At the PBEsol level, niobium phosphide (space group P63/mmc) (initialized in the NiAs-type phase) shows a density of states N(E) averaged over approximately EF ± 0.2 eV of 0.418 states/eV per atom, a VRH shear modulus G of 115.8 GPa, a Young's modulus (Voigt–Reuss–Hill average) of 291.0 GPa, a ΔE relative to I41md of 56.48 meV per atom, a Poisson's ratio (Hill) of 0.257 and a polycrystalline longitudinal elastic wave velocity vl of 7.303 km s⁻¹.
At the MACE-MPA-0 (machine-learned potential) level, MoHfZrSi6 (space group P2) shows a ΔEf of -0.44 eV per atom.
According to GW (G₀W₀@PBE), rock salt strontium sulphide has a calculated smallest valence-to-conduction band gap at the same k-point of 4.470 eV. Experimentally, SrS (Fm-3m) has a smallest direct gap of 4.83 eV (NaCl type, single crystal, 2 K, direct gap at X point).
At the PBE level, anatase-type stannic oxide (space group I41/amd) (-1.5% (100) biaxial strain) (remark: doubtful) shows a hole eff. mass (directional harmonic avg.) of 3.036 m_0.
At the LDA level, Cd3GeO4 (space group Cm) shows a density of states N(E) averaged over approximately EF ± 0.2 eV of 0.181 states/eV per atom.
At the PBE level, SnTiPbSrO6 (space group R3m) (under uniaxial strain of -1.5% in the [0001] direction) shows a strain averaged over the two transverse directions of 0.370 %.
According to PBEsol, ScGe2TaO6 (space group Fm-3m) has a volume of 12.7 Å^3/atom.
According to PBE, NiPtPdRu (space group Pmmm) has a volume of 13.9 Å^3/atom.